| formula | space group | system | theory | remark | ΔEf [eV atom⁻¹] |
|---|---|---|---|---|---|
| orthorhombic GdScCu₄ | Pnnm, orthorhombic | - | DFT-r2SCAN | doubtful: it includes the strain energy of another functional's geometry | -0.19 |
| Pb3Sn3S4Se2 | P3m1 | - | MACE-MPA-0 (machine-learned potential) | - | -0.48 |
| tetragonal PdCuAsO | P4/nmm, tetragonal | - | DFT-r2SCAN | doubtful | -0.36 |
| TiIrCuAl5 | P3m1 | - | DFT-HSE06 | doubtful: it includes the strain energy of another functional's geometry | -0.50 |
| tetragonal Sr₂Fe₂OSe₂F₂ | I4/mmm, tetragonal | FM | DFT-r2SCAN | - | -2.33 |
| tetragonal CrAu₈ | I4/mmm, tetragonal | - | DFT-r2SCAN | doubtful: it includes the strain energy of another functional's geometry | -0.03 |
| rhombohedral HfZrNbN₂ | R3m, rhombohedral | - | PET-OMat-S (machine-learned potential) | - | -1.37 |
| Cd2Mg2SeTe3 | P3m1 | - | DFT-PBEsol | - | -0.67 |
| Pt5NiGe3 | Amm2 | - | DFT-PBEsol | - | -0.39 |
| monoclinic K₂HgSe₂ | C2/m, monoclinic | - | DFT-r2SCAN | - | -1.00 |
| trigonal ZrMoN₂ | P3m1, trigonal | - | LAK | doubtful: it includes the strain energy of another functional's geometry | -0.94 |
| rhombohedral CdBe₃Se₂Te₂ | R3m, rhombohedral | - | DFT-r2SCAN | - | -0.61 |